[RPBE] AlIn5N6 (P31m) (remark: doubtful: it includes the strain energy of another functional's geometry): ΔH_f = 0.02 eV atom⁻¹
[PET-MAD-S 1.6 (machine-learned potential)] GaIn2Sb3 (I-4m2): ΔH_f = -0.22 eV atom⁻¹
[GGA-PBEsol] C3N8Si3 (Pm) (remark: doubtful): ΔH_f = -0.13 eV atom⁻¹
[PET-OMat-S (machine-learned potential)] InS2Ta (P63/mmc): ΔH_f = -0.88 eV atom⁻¹
[GGA-PBEsol] ilmenite NaNbO3: ΔH_f = -2.61 eV atom⁻¹ [measured: NaNbO3 (orthorhombic, Pbcm): formation enthalpy -1287 kJ/mol, or -2.668 eV/atom (298 K)]
[SevenNet-0 (machine-learned potential)] CNVZr (R3m): ΔH_f = -0.97 eV atom⁻¹
[MACE-MPA-0+D3(BJ) (machine-learned potential)] HfO6SnSr2 (P4/m): ΔH_f = -3.07 eV atom⁻¹
[GGA-PBEsol] Tl4C3 (R-3m): ΔH_f = 1.56 eV atom⁻¹
[r²SCAN] Bi4LaMg4Na (P2/m) (remark: doubtful: it includes the strain energy of another functional's geometry): ΔH_f = -0.59 eV atom⁻¹
[GGA-PBE] F5Li2OTa (P31): ΔH_f = -3.11 eV atom⁻¹
[r2SCAN+D3(BJ)] 4H-SiC (P63mc): ΔH_f = -0.38 eV atom⁻¹ [measured: formation enthalpy -0.345 eV/atom (4H)]
[GGA-PBE] CoNiSn2 (Pmm2): ΔH_f = 0.05 eV atom⁻¹